crystal, symmetry, case, functional, volume [Å3/atom]
beta-Ge3N4, "P63/m, #176", (0001) in-plane biaxial strain of +0.5%, PET-OMAD-S (machine-learned potential), 12.5